formula, symmetry, functional, net magnetic moment μ [Bohr magnetons per atom]
La4NiMn3O12, R-3, r²SCANh, 0.7